Simulation summary

| formula | system | theory | remark | result |
|---|---|---|---|---|
| GaAlAs2 (P-4m2) with S on 6.25% of the As sites (1.4×10²¹ cm⁻³) | ordered alloy, periodic array of neutral dopants, at the undoped r2SCAN lattice, no spin-orbit coupling | HSE06 on r²SCAN geometries | not checked against measurements | number of conduction-band electrons per donor 1; theoretical Eg (undoped host) 1.824 eV |
| reaction Ir(MeCp)(chd)* → Ir(chd)* + (MeCp)* on Ir(211) precovered with 7.7 O per nm² | 1.82 nm² cell, chd: 1,3-cyclohexadiene | harmonic transition-state theory on RPBE//rev-vdW-DF2 | may be too fast, as any rise to the separated fragments isn't counted | log₁₀ of the reaction probability per gas-surface collision at 300 °C, without blocking by the layer -17.1 |
| amorphous HfAl2O5 | one Ne atom, at one cell's bottleneck, in a ring of 3 Al, 1 Hf and 4 O atoms, centred 2.01 Å from the nearest atom of the undisturbed glass, closest contact Ne to O 2.18 Å | rev-vdW-DF2 on r²SCAN+rVV10 geometries | not checked against measurements; a learned potential made the glass; bonds of the glass change | permeation energy barrier ΔE_perm (top of the easiest pathway through the glass, with the free gas as zero) 2.60 eV; ETS − E_min for diffusion (TS: highest point of the easiest path through the glass, min: lowest-energy site) 2.23 eV |
| bare CoSi2(111), ending in a Si-Co-Si trilayer | ordered monolayer of the thiol C8H18S (R-SH → RS* + ½ H2, R = octyl), surface density 4.1 molecules per nm², 2 in each cell | optB88-vdW on rev-vdW-DF2 geometries | not checked against measurements; noisy by about 0.05 eV | φ (uncoated substrate) 5.32 eV |
| fluorinated α-Al2O3(0001), with 15.3 bridging F per nm², then modified (O replaced by 2 F: 2.9 per nm²) | recoil ejection of AlF from the surface, kick along the outward normal to the group AlF as a whole, which has 5 Al-F bonds to the surface and whose Al lies 1.35 Å below the highest atom, 1.37 nm² cell at 0 K | r²SCAN | on a coarse k-mesh that may miss the band edges | theoretical slab Eg before the momentum kick 7.01 eV |
| initially bare monoclinic HfO2(-111), then modified (added HF: 0.8 per nm²) | recoil ejection of Hf from the surface, kick along the outward normal to the Hf atom, which has 6 Hf-O and 1 Hf-F bonds to the surface and lies 1.71 Å below the highest atom, 1.31 nm² cell at 0 K, one trajectory after a recoil of 25.3 eV | r²SCAN molecular dynamics | - | polar emission angle of HfFO(OH) on clearing the surface 39 °; lateral kinetic energy of HfFO(OH) as it clears the surface 1.07 eV; rotation-vibration kinetic energy of the HfFO(OH) fragment as it breaks free of the surface 3.10 eV; slab kinetic energy as HfFO(OH) clears the surface 3.13 eV; max atomic displacement (slab atoms, at the time of HfFO(OH) escape) 2.79 angstrom |
| reaction Rh(acac)(CO)2* → Rh(CH3C(O)CHC(CH2)O)(CO)2* + H* on Rh(211) precovered with 1.7 acac per nm² | 1.78 nm² cell, acac: acetylacetonate | optB88-vdW//rev-vdW-DF2 | the same calculation in rev-vdW-DF2 missed its lab check on clean surfaces' barriers | activation energy from the adsorbed reactant 1.23 eV |
| one additional Cl atom incorporated in an amorphous Ir45Ta55 matrix | average over simulation cells, without tunneling correction | PBEsol + harmonic transition-state theory on rescaled r²SCAN geometries and vibrations | not checked against measurements; the glass itself settled at a site, which makes this unsure; a most stable site has a host atom moved to another place, and a lower one may have been missed; an unconverged hop may be higher; a site's energy may be too low, if the glass itself settled; for H in metallic glasses such barriers are mostly above the measured ones; a learned potential made the glass; may be off by several orders of magnitude | diffusion coefficient at 25 °C as log₁₀(D/(m²/s)) -49.2; diffusion coefficient at 100 °C as log₁₀(D/(m²/s)) -40.7; diffusion coefficient at 400 °C as log₁₀(D/(m²/s)) -25.6 |
| beta-silicon nitride | Tc-for-Si substitution, total magnetic moment 2 μB for q = -3 and 3 μB for q = -4, metastable configuration at q = -3 | HSE06 | one charge is never the lowest (negative U); an unsure charge correction | (3−/4−) level relative to the valence band maximum 3.73 eV; (3−/4−) level's depth below the conduction band minimum 2.03 eV |
| gaseous RuCpEt(CO) | name: carbonyl(cyclopentadienyl)(ethyl)ruthenium | binary-encounter-Bethe (BEB) theory on G0W0 levels//ωB97X-D3(BJ) | not checked against measurements | total electron-impact ionization cross section at 8 eV 0.126 Å²; total electron-impact ionization cross section at 10 eV 1.25 Å²; total electron-impact ionization cross section at 12 eV 2.90 Å²; total electron-impact ionization cross section at 15 eV 5.80 Å²; total electron-impact ionization cross section at 20 eV 11.7 Å²; total electron-impact ionization cross section at 30 eV 20.2 Å² |
| (0001)-oriented wurtzite Al0.67Sc0.33N between short-circuited titanium-terminated TiN(111) electrodes | 8 cation planes thick, ordered alloy with zigzag chains of the rarer cation, rock-salt TiN strained to fit the film, abrupt single-domain model, with Al in place of all the outermost cations at its top interface | r²SCAN+rVV10 | not checked against measurements; the electrode is strained by up to 5.6%; such voltages were far off in lab checks, mostly with the wrong sign | built-in potential difference at zero D field (electron SBH, top minus bottom) 0.02 V |
| α-cristobalite SiO2(101) with a single-silanol density of 4.9 nm⁻² | reaction O-SiHCl2* + O → O-SiCl2* + OH (hydrogen abstraction by a radical; following O-H* + SiHCl3 → O-SiHCl2* + HCl; the grafted Si is bonded to one O of the surface), periodic cell with a 1.63 nm² cross section | r²SCAN+rVV10 | other bonds change too | vibrational zero-point energy of the separated products relative to the separated reactants 0.02 eV |
| amorphous indium gallium zinc oxide with an atomic ratio of In:Ga:Zn = 1:2:1 | O atom (bonded to 1 In, 1 Ga and 2 Zn; 3.78 Å from the defect) at an O vacancy with one H 3.3 Å away (charge -1; as H on metal; the missing O was bonded to 2 Ga and 1 Zn; the metals nearest to the vacant site are In at 1.5 Å, Ga at 1.8 Å, Zn at 2.1 Å, In at 3.2 Å and Ga at 3.3 Å) | LAK on r²SCAN geometries | such values missed their lab check; a learned potential made the glass; metals trap two of the electrons, and in HSE06 such forms are almost never as stable as charge +1; the sign means little, as η is near 1 | electric quadrupole coupling constant C_Q of the O-17 nucleus -2.28 MHz |
| Mn interface diffusion at the Rh(111) ∥ β-Si3N4(0001) CSL interface | near-coincidence 25:3 cell, rotated through 30°, Si3N4 layer under 2% and 2% in-plane strain | r²SCAN | this method missed its lab check; an idealized interface | Mn–V pair migration energy along [-101] (Rh sites) 2.07 eV; Mn–V pair migration energy along [1-21] (Rh sites) 2.07 eV; Em^[-101] (Mn interstitial/interstitialcy) 2.61 eV; Em^[1-21] (Mn interstitial/interstitialcy) 2.61 eV |
| amorphous gallium zinc oxide with an atomic Ga:Zn ratio of 1:1 | Zn atom (bonded to 5 O at 1.98 to 2.35 Å), defect-free, melt-quenched sample 5 | LAK on r²SCAN geometries | such values missed their lab check; a learned potential made the glass | C_Q (e²qQ/h) of ⁶⁷Zn -23.2 MHz |
| adsorbate-free rutile-type GeO2(110) | ordered monolayer of the thiol C8H18S (R-SH → RS* + H*, R = octyl, H* on a surface anion) | r²SCAN+rVV10 on rev-vdW-DF2 geometries | not checked against measurements; sensitive to the slab's thickness; a small difference, which magnifies errors; at one density or more, not every molecule is bonded to the surface; at one density or more, protons moved, so the layer isn't quite the equation's product | energy change per molecule added on taking the packing density from 3.74 to 4.20 per nm² (negative if energy is released) -0.3 eV |